{"formula": "the gas-phase ion-pair formation e⁻ + CrO2(NEtMe)2 → CrO(NEtMe)2⁺ + O⁻ + e⁻", "xc": "ωB97M-V//ωB97X-D3(BJ)", "remark": "not checked against measurements; the double hybrid and the other functionals disagree; spin-contaminated", "E_th (thermochemical, 0 K) [eV]": 10.15}
{"formula": "zinc blende ZnS", "sg": "F-43m", "case": "Clᵢ migration, path: the lowest for long-range travel, charge -1", "xc": "r²SCAN", "remark": "not checked against measurements", "lowest principal value of the migration dipole tensor, P_saddle − ⟨P_ground⟩ with the ground state averaged over its orientations (positive when it dilates the lattice) [eV]": -11.0, "intermediate principal value of the saddle-point elastic dipole tensor relative to the orientation-averaged ground state (positive = expansive) [eV]": -6.4, "highest principal value of the activation elastic dipole tensor (saddle point minus orientation-averaged ground state, positive for expansion) [eV]": 9.2}
{"formula": "A-type La₂O₃", "case": "(Si_La–Hᵢ) defect complex, charge 0, atom: O with 1 Si at 1.65 Å and 3 La at 2.67 to 2.75 Å, 1.6 Å from the defect", "xc": "HSE06 ΔSCF on r2SCAN geometries", "remark": "such values missed their lab check", "O 1s binding energy shift with respect to the corresponding site in the pristine bulk [eV]": 1.21, "O 1s core-level binding energy shift relative to the average over O sites in the perfect crystal [eV]": 1.34}
{"formula": "polar orthorhombic HfO₂", "sg": "Pca2₁", "case": "(C_O–Si_Hf) defect complex, charge +1, spin 1/2, on the O site with 4 Hf at a mean 2.18 Å, about C1 symmetry, nucleus: O with 3 Hf at 2.07 to 2.13 Å, 2.67 Å from the atom with the most spin", "xc": "r2SCAN on HSE06 geometries", "remark": "the electron may be partly the host's own", "C_Q(¹⁷O) [MHz]": 1.68, "integrated spin magnetization in the atom's Voronoi volume [electrons]": 0.034}